- Sc-Hf-In compound Sc2HfIn3 (P4/mmm, No. 123), (101) face, 6.1 Å film: PBEsol mean density of states in a window of roughly ±0.2 eV centred on E_F 0.943 states/eV per atom
- Nb4B2SnAs (P-6m2, No. 187): PBEsol mean density of states in a window of roughly ±0.2 eV centred on E_F 0.395 states/eV per atom, G_H 106.3 GPa, modulus of elasticity (Hill average) 267.0 GPa, C11 285.3 GPa, C12 110.0 GPa, C13 137.4 GPa
- NpSe (neptunium monoselenide) (Fm-3m, No. 225), (110) face, 10.1 Å film: PBEsol mean density of states in a window of roughly ±0.2 eV centred on E_F 3.862 states/eV per atom, spin polarization P close to the Fermi level 88.47 %, highest spin moment of any atom 3.844 μ_B
- In2GaTe2Se (I4mm, No. 107), (100) face, 8.4 Å film: v2-sregTM mean density of states in a window of roughly ±0.2 eV centred on E_F 0.362 states/eV per atom